{"compound": "Al(acac)Cl adsorbed on Al-terminated Ni2Al3(10-11)", "system": "acac: acetylacetonate", "method": "rev-vdW-DF2", "q_Bader(ads) [e]": -1.82, "work function shift on adsorption at 1 adsorbate per 1.21 nm² [eV]": 0.34, "harmonic ν_max of the adsorbate [cm-1]": 3060}
{"compound": "HNMe2 adsorbed on 4H-SiC(000-1), with one H on each top C atom", "system": "adsorbed without dissociation, 1.02/nm²", "method": "r2SCAN+rVV10", "total Bader charge summed over the adsorbate atoms, net of nuclear charge [e]": -0.01, "ΔE_vac on adsorption [eV]": 0.23}
{"compound": "ZrCl4 on TiN(111) capped by 1 ML F in the N lattice sites of the next layer", "system": "adsorbed without dissociation, 1.08/nm²", "method": "r2SCAN+rVV10", "remark": "an idealized termination; at best metastable, as a reacted form is lower in r2SCAN+rVV10", "total Bader charge summed over the adsorbate atoms, net of nuclear charge [e]": 0.03, "adsorbate-induced work function change [eV]": 0.13}
{"compound": "RuCp2 adsorbed on hydroxylated α-Al2O3(1-102), with 4.1 terminal OH and 4.1 bridging OH per nm²", "system": "adsorbed without dissociation, 0.82/nm²", "method": "r2SCAN+rVV10", "total Bader charge summed over the adsorbate atoms, net of nuclear charge [e]": 0.02, "ΔE_vac on adsorption [eV]": -0.24}